DFT results

Crystal & Symmetry & Case & Theory & r_min(F–Zn), charge state q = +1 [Å] & off-center distance of the F dopant, charge state +1 [Å] \\
\hline
ZnInGaO4 & No. 160 & fluorine on the oxygen site, substitutional site 3a, first coordination shell 1 × Ga and 3 × Zn, average site-to-neighbour distance 1.98 Å & DD-RSH-CAM & 2.11 & 0.15 \\